At the hybrid DFT (HSE06) level, the Ga_i defect in beta-gallium oxide [C2/m, #12] (charge +2, spin 1/2, about Cs symmetry, nucleus: Ga with 4 O at 1.86 to 2.00 Å and 1 Ga at 2.49 Å, part of the defect, 2.49 Å from the atom with the most spin) (remark: this charge is never the stable one) shows a ⁶⁹Ga nuclear quadrupole coupling eQV_zz/h of -21.0 MHz, an asymmetry parameter η of 0.50, a net unpaired spin inside the atomic Voronoi polyhedron of 0.175 electrons, a s contribution to the site's PAW-sphere spin magnetisation of 0.047 electrons, a net p-electron spin within the atom's projector augmented-wave sphere of 0.052 electrons and a d-orbital spin population in the atom's PAW sphere of 0.029 electrons.